Computed values

HSE06 ΔSCF predicts that a Ga atom (bonded to 5 O at 1.85 to 2.01 Å; 1.9 Å from the defect's centre; 0.8 Å into the amorphous In3GaZn2O8 from the interface) at an O vacancy (charge +2; 0.1 Å into the amorphous In3GaZn2O8 from the interface) in a stack of Al2O3 on In3GaZn2O8 (both amorphous) (remark: atoms' shifts narrowly missed their lab check; one small model of the interface; includes a wider rearrangement of the stack; atoms move off their sites) has a Ga 2p binding energy shift relative to the average inside the defect-free amorphous In3GaZn2O8 of -0.01 eV. LC-ωPBE-D3(BJ)/SMD//B3LYP-D4 gives the aqueous cleavage of the Si-N bond of Si(NH2)2(OH)-NHSiH3 (a cluster model of silicon nitride) by H3PO4 with H3O⁺ (3 further explicit waters, etchant at 1 mol/L, its parts already together, associative path) (remark: this method missed its lab check; the change with temperature is unreliable; probably overstates the barrier, as another protonated group would leave first; ωB97M-V's Si-N barriers are far below those from measured etch rates) a lg(k/s⁻¹) per bond from Eyring theory at 80 °C and c(preassociated etchant) = 1 mol/L of 5.1 and a lg(k/s⁻¹) per bond from Eyring theory at 160 °C and c(preassociated etchant) = 1 mol/L of 6.8. PBEsol predicts that Ca2Ni3Ge2 (space group Pmma) (r2SCAN structure, axes b < c < a) has a specific Sharvin conductance, (001) plane of 0.157 ×10¹⁵ S/m², a specific Sharvin conductance, (100) plane of 0.382 ×10¹⁵ S/m², a specific Sharvin conductance, (010) plane of 0.506 ×10¹⁵ S/m², a specific Sharvin conductance, (110) plane of 0.502 ×10¹⁵ S/m², a specific Sharvin conductance, (101) plane of 0.292 ×10¹⁵ S/m² and a specific Sharvin conductance, (011) plane of 0.454 ×10¹⁵ S/m². scalar-relativistic ωB97M-V predicts that the germanium–indium neutral-atom pair in isolation (lowest-lying state found, classical elastic scattering, repulsive part of the interaction, vs. relative kinetic energy) (remark: not checked against measurements; the basis may hold a barely bound electron too tightly) has a diffusion cross section at 3000 eV of 0.846 Å². r2SCAN gives a Zn atom (bonded to 4 O; 2.33 Å from the defect) at interstitial H (charge -1; as a hydroxyl; nearest metals In at 2.3 Å, Zn at 2.3 Å, In at 2.4 Å, In at 2.5 Å and In at 2.9 Å) in amorphous In-Zn oxide (In:Zn = 2:1) (remark: such values missed their lab check; a learned potential made the glass; it may ionize in a larger cell; metals trap two of the electrons, and in HSE06 such forms are almost never as stable as charge +1; includes a lasting rearrangement of the glass) a ⁶⁷Zn quadrupolar coupling constant C_Q of 17.7 MHz and a quadrupolar asymmetry parameter η_Q of 0.45. LC-ωPBE-D3(BJ)/SMD//B3LYP-D4 predicts that the aqueous cleavage of the Si-N bond of Si(NH2)2F-NHSiH3 (a cluster model of silicon nitride) by HF (6 further explicit waters, etchant at 1 mol/L, associative path) (remark: this method missed its lab check) has a relative free energy of the product complex (PC) at 25 °C, with the sum of the isolated reactants set to zero of -104.2 kJ mol⁻¹. r2SCAN on r2SCAN+rVV10 geometries gives a surface Si atom (bonded to H and 3 Si; 0.3 Å below the adsorbate-free surface's top heavy atom) beside reacted H2Se (split into HSe (on Si) and H (on Si)) on Si(100)-p(2×2) (clean, buckled dimers) (at a coverage of 0.85/nm²) (remark: other products may be lower) a net Bader charge of the silicon atom in the ground state of 0.73 e and a Si Bader charge (core-hole state, incl. hole charge) of -0.71 e. r2SCAN+rVV10 predicts that the etch step (*O)2SiF2 + CHF3(g) → (*O)SiF3 + *OCHF2 (CHF3 breaking the Si-O back bond; once the site has reacted with 1 HF) on α-cristobalite SiO2(101) with 4.9 single silanols per nm² (1.63 nm² cell) (remark: not checked against measurements) has an energy of adsorption before reaction (negative = favourable) of -0.30 eV, a relative energy of the product (separated reactants = 0) of -0.09 eV and an energy change on forming the product from the separated reactants at the most favourable site identified of -0.21 eV. HSE06-D3(BJ)//r2SCAN+rVV10 gives the reaction Ga(CH3)* + F* + Al(CH3)3(g) → Ga(CH3)2* + AlF(CH3)2(g) at a top Ga atom (originally bonded to 5 F) on (01-12) GaF3 at the fivefold site (2.01 nm² surface cell) (remark: not checked against measurements; a state may be metastable) a reaction energy of the ligand uptake step of -0.43 eV. r2SCAN gives a Zn atom (bonded to 4 O; 2.71 Å from the defect) at an O vacancy (charge +2; the missing O was bonded to 1 Ga and 2 Zn; nearest metals Ga at 2.0 Å, Zn at 2.1 Å, Zn at 2.7 Å, Ga at 3.1 Å and Ga at 3.1 Å) in non-crystalline InGaZnO4 formed by cooling at 3 kelvin per picosecond (remark: not checked against measurements; a learned potential made the glass; the structure isn't a minimum in HSE06; includes a lasting rearrangement of the glass; without the cell's charged background, about 0.2 eV higher per unit of positive charge; with the core hole its sign may differ) an initial-state Zn 1s core-level binding energy shift relative to the Zn average in the defect-free film of -0.01 eV and an initial-state zinc 1s core-electron binding energy minus that of the same atom without the defect of -0.25 eV. r2SCAN predicts that In-doped SiGe (F-43m, 7.3×10²⁰ cm⁻³, 3.12% of Si sites substituted) (ordered alloy, neutral dopants in a periodic supercell, undoped r2SCAN lattice parameters) (remark: the same calculation in HSE06 missed its lab check) has an effect of spin-orbit interaction on the optical effective mass m*_opt (pure host, rigid bands, equal hole count) of 8 %. HISS predicts that a Se-for-C substitution (Se(C)) in 4H-silicon carbide (space group P63mc) (h configuration on the C sublattice, M(q = +2) = 0 μ_B, M(q = +1) = 1 μ_B) (remark: such barriers missed their lab check, and real ones can be far lower) has a classical h⁺ capture barrier (CCD curve crossing, q_initial = +1) of 1.85 eV. rev-vdW-DF2 predicts that SiHF3 adsorbate on PtSi(011) with Si termination, indexed with axes b < a < c has a ΔE_ZPE,ads of 0.02 eV, a Bader charge on the adsorbate (net) of -0.05 e, a Δφ on adsorption at 1.58 nm² per adsorbate of 0.14 eV and a highest harmonic wavenumber of the adsorbate of 2287 cm-1. r2SCAN on HSE06 geometries gives a missing N atom (V(N)) in wurtzite aluminum nitride (charge +2, spin 1/2, about C3v symmetry, nucleus: N with 4 Al at 1.84 to 1.91 Å, 1.84 Å from the atom with the most spin, mean of 3 alike) a C_Q(¹⁴N) of 0.48 MHz and a Voronoi spin population of the atom of 0.033 electrons. r2SCAN+rVV10 gives one Ag atom on substrate-free monolayer 1H-WSe2 with a W-centred vacancy complex that includes all six Se neighbours, three from each face (remark: this method missed its lab check; the empty opening is metastable) a binding energy at the most stable site, relative to the free atom (positive = bound) of 4.44 eV, a most favorable site energy measured from bulk silver of -1.27 eV and an energy of the lowest-energy site referenced to the adatom on the pristine sheet of -3.73 eV. PBEsol predicts that HfO2 in the tetragonal P42/nmc phase with 6.25% titanium substitution on the cation sublattice (polar-phase (001) in-plane lattice, ε_∥ = -3%, this phase in its lowest-energy epitaxial orientation, single quasirandom Hf30Ti2O64 supercell) (remark: the same calculation in r2SCAN+rVV10 missed its lab check; the tetragonal cell is distorted, and is tetragonal only on average) has a relative energy with respect to the ferroelectric Pca2_1 film of 22.0 meV per formula unit. r2SCAN + Boltzmann transport predicts that bcc Mo(100) with an ordered adlayer of one H atom per primitive surface cell (primitive surface cell) (remark: this method missed its lab check; the bare face reconstructs in a wider cell; the layer's order was imposed; the layer has no moiré or disorder to scatter from) has a fraction of drift momentum lost in surface scattering, 1 - p (0 if specular) of 0.813 and a one surface's contribution to (ρ − ρ_0)d in a thick film of 10.40 μΩ cm nm. HSE06 ΔSCF on r2SCAN geometries gives a S–vacancy defect pair (S(O)–V(O)) in wurtzite zinc oxide (charge 0, atom: S with 4 Zn at 2.24 to 2.27 Å, part of the defect) (remark: such values missed their lab check, which had only other elements) a S 2p core-level binding energy shift relative to substitutional S on the O site in charge state 0 of -0.02 eV. r2SCAN molecular dynamics gives one impact of a neutral 25 eV He atom on clean W(100) (incident along the normal, on a line that passes 1.29 Å from W at the top and 1.64 Å from W at the top, slab at 0 K) (remark: not checked against measurements; one trajectory, not a mean) a final number of broken substrate bonds of 0.00. r2SCAN predicts that the Sigma 3 (110)/(114)[1-10] asymmetrical tilt GB in HfN with the NaCl structure (remark: not checked against measurements; a lower structure may exist) has a reversible work of separation into plain, relaxed crystal faces of 3.99 J m⁻². r2SCAN+rVV10 gives SF6 adsorbed on bare cubic TaN(100), distorted (coverage 0.65 per nm², reacted: split into SF2 (on Ta) and 4 × F (on Ta), 4 S-F bonds opened) (remark: the thin slab distorts; the surface is metastable, as it has a lower form) a total Bader charge on the initial adsorbate atoms of -2.78 e and a change in work function on adsorption (ΔΦ) of 0.98 eV. r2SCAN predicts that N on Si's site near the interface of SiO2 on Si(001) (2.8 Å from interface 1 on the Si side) (remark: one site in one model; shallow levels aren't counted; includes a wider rearrangement of the stack) has a thermodynamically stable charge state with the Fermi level at the Si valence band maximum of 0.00 e and a q at E_F = E_CBM of Si of -1 e. HSE06 predicts that N interstitial in a Mo(110)/monoclinic HfO2(010)/Mo(110) stack (N = 9.4×10¹³ cm⁻², 1.4 Å from the electrode's outermost plane at interface 1) (remark: one site in one model; not checked against measurements) has an E^f at E_F of the metal electrode, vs. N2 molecules of -2.65 eV. ωB97M-V//ωB97X-D3(BJ) gives the gas-phase dissociation BMe3(NMe3)⁺ → BMe2(NMe3)⁺ + CH3 (remark: not checked against measurements) a dissociation energy at 0 K of 0.08 eV.